Computed values

r2SCAN+rVV10 predicts that the reaction Si-N + HBr → Si-Br + H-N of one molecule with one Si-N bond in amorphous SiOCN containing 11 atomic percent hydrogen (modeled as Si40O40N18C10H14) (at one Si–N bond (1.69 Å) chosen for its low-lying transition state, where the attacked Si has 2 O and 2 N neighbors and the leaving N has 1 H and 2 Si, at 117° and 135° to the bond) (remark: the glass is a bond-switching model; the highest of 2 saddles; the attacked bond doesn't fully break) has a zero-point energy correction to the transition-state energy relative to the free gas and the empty glass of 0.17 eV.

r2SCAN+rVV10 predicts that the reaction Si-OH + H2S → Si-SH + H2O of one molecule with one Si-OH bond in amorphous SiO2 network averaging 1/6 OH group per Si atom (model stoichiometry Si36O75H6) (cleavage of one 1.61 Å bond chosen for a low-lying transition state, between an attacked Si bonded to 4 O and a leaving O bonded to 1 H and 1 Si with a bond angle of 125°) (remark: the glass is a bond-switching model; the highest of 2 saddles) has a zero-point energy correction to the transition-state energy relative to the free gas and the empty glass of 0.05 eV.

r2SCAN+rVV10 predicts that the reaction H(g) + CH3* → CH2* + H2(g) (abstraction by a radical) at a surface Si atom on otherwise H-covered 3C-SiC(001)-2×1 (adjacent Si-H group, surface supercell of 1.52 nm²) has a zero-point vibrational contribution to the energy of the activated complex, relative to the separated reactants of -0.06 eV and a difference in zero-point energy between the separated products and the separated reactants (products minus reactants) of -0.09 eV.

r2SCAN+rVV10 gives the reaction Nb-O + NH3 → Nb-NH2 + H-O of one molecule with one Nb-O bond in vitreous Nb2O5 (one bond selected for low ETS, r = 3.39 Å, CN(attacked Nb) = 5 O, CN(leaving O) = 2 Nb, θ(Nb–O–Nb) = 113° and 134° relative to the bond) (remark: a learned potential made the glass; other bonds change too; the attacked bond doesn't fully break; counted from a lower form of the glass) a zero-point energy correction to the transition-state energy relative to the free gas and the empty glass of 0.03 eV and a ZPE(products) − ZPE(free reactant molecule) − ZPE(empty glass) of 0.10 eV.

r2SCAN+rVV10 gives the etch step (*N)2(*NH)Si(NH2) + HCl(g) → (*N)2(*NH)SiCl + NH3(g) (HCl replacing NH2) on Si3N4 (amorphous, surface NH2: 4.3 nm⁻², surface NH: 4.3 nm⁻²) (Si site with initial Si-N bond lengths of 1.71, 1.71, 1.81 and 1.85 Å, cleavage of the 1.71 Å bond, 1.16 nm² surface cell) (remark: one patch of a glass that a learned potential made; one site of one small amorphous model; the saddle covers only a later part of the step; the surface is metastable, as it has a lower form) a zero-point energy difference, transition state minus isolated reactants of 0.17 eV.

r2SCAN+rVV10 gives the reaction La-O + CH3OH → La-OCH3 + H-O of one molecule with one La-O bond in vitreous La2Si2O7 (at one 2.16 Å bond selected for low transition-state and product energies, attacked La coordinated by 6 O, leaving O by 3 La, La–O–La angles of 127° and 138° to the breaking bond) (remark: a learned potential made the glass; other bonds change too; the attacked bond doesn't fully break) a zero-point energy correction to the transition-state energy relative to the free gas and the empty glass of -0.04 eV and a ZPE(products) − ZPE(free reactant molecule) − ZPE(empty glass) of 0.06 eV.